Computed values

Within PBEsol, the rhombohedral GaInS3(11-20) surface [R3c, No. 161] (9.5 Å thick) is found to have an E_surf of 0.5 J m⁻².